## orthorhombic CuO$_{2}$Sr, -2% equibiaxial strain in (010)
r²SCAN+SOC results
remark: doubtful: a missing or small moment may come from starting with too little spin, or none
density of electronic states g(E) within roughly 0.2 eV on either side of the Fermi level: 0.171 states/eV per atom

## YPdCd4 (F-43m), on the lattice of YPdAu4
r²SCAN+SOC results
density of electronic states g(E) within roughly 0.2 eV on either side of the Fermi level: 0.627 states/eV per atom

## tetragonal Ag$_{2}$AuIn (P4/mmm, tetragonal), fixed Pd$_{2}$AuIn cell
LDA (VWN) results
density of electronic states g(E) within roughly 0.2 eV on either side of the Fermi level: 0.267 states/eV per atom
average v$_{F}$: 12.03 10⁵ m/s

## tetragonal NiRuSc$_{2}$ (P4/mmm, tetragonal), at a pressure of 10 GPa
vdW-DF3-opt2 results
density of electronic states g(E) within roughly 0.2 eV on either side of the Fermi level: 0.408 states/eV per atom

## tetragonal AuCu$_{5}$In$_{2}$ (I4/mmm, tetragonal), fixed Pd$_{5}$AuIn$_{2}$ cell
WC results
density of electronic states g(E) within roughly 0.2 eV on either side of the Fermi level: 0.316 states/eV per atom

## rhombohedral AgCNb$_{2}$ (R$\bar{3}$m, rhombohedral)
HSE06 results
density of electronic states g(E) within roughly 0.2 eV on either side of the Fermi level: 0.378 states/eV per atom
average v$_{F}$: 5.838 10⁵ m/s

## tetragonal ordered CaSnSb$_{0.5}$P$_{0.5}$ (P4mm, tetragonal)
LDA results
density of electronic states g(E) within roughly 0.2 eV on either side of the Fermi level: 0.246 states/eV per atom

## C40 VSi2 (P6222), +1% biaxial strain in the (11-20) plane
LDA results
density of electronic states g(E) within roughly 0.2 eV on either side of the Fermi level: 0.600 states/eV per atom
strain energy E$_{s}$: 3.712 meV per atom
mean biaxial stress (tension positive): 4.730 GPa